DFT results

cubic zinc telluride
functional: HSE06
Zn–Te distance to the 4 nearest Te neighbors: 2.66 Å
k$_{stretch}$(Zn–Te) for the 4 nearest Te atoms: 3.4 eV/Å²